## tetragonal Al2IrTa (P4/mmm, no. 123), Pb atom occupying an Al lattice site (Pb_Al), substitution level 1/16
HSE results
D(E) averaged from about 0.4 eV below to about 0.4 eV above EF: 0.218 states/eV per atom

## ZrCuAl2 (P4/mmm), Ga substituting for Al, 1 in 16
r²SCAN results
substitution energy: -0.07 eV

## cubic Co7LiMn4Si4 (Fd-3m, no. 227), widely separated impurity pair
SevenNet-0 (machine-learned potential) results
E(pair) − E(isolated defects): -0.204 eV

## monoclinic K2Sn3Te5 (C2/m, no. 12)
r²SCAN+SOC results
remark: doubtful: it includes the strain energy of another functional's geometry
formation enthalpy: -0.58 eV per atom

## hafnon (HfO4Si)
HSE results
calculated width of the largest electronic gap close to EF: 7.238 eV
calculated highest occupied to lowest unoccupied eigenvalue gap: 7.238 eV
measured: HfO4Si (amorphous): band gap 6.0 eV

## rhombohedral Ir2PdSn4 (R-3m, no. 166), Pb atom occupying a Sn lattice site (Pb_Sn) (6-fold site), substitution level 1/16
OFR2 results
remark: doubtful: it includes the strain energy of another functional's geometry
substitution energy: 0.51 eV

## triclinic C6Nb2Ta3Ti (P-1, no. 2), neutral C-site vacancy (V_C) (next to 2 Nb, 3 Ta and 1 Ti), 24-atom simulation cell, with respect to the elemental phases
HSE results
remark: doubtful: it includes the strain energy of another functional's geometry
formation energy: 0.48 eV

## orthorhombic Al4Ga2InP7 (Imm2, no. 44), neutral P-site vacancy (V_P) (site 3 of 7), 28-atom simulation cell
r²SCAN results
average outward relaxation of the first-neighbor shell around the defect: -0.104 Å
displacement d_max of the most displaced host atom: 0.891 Å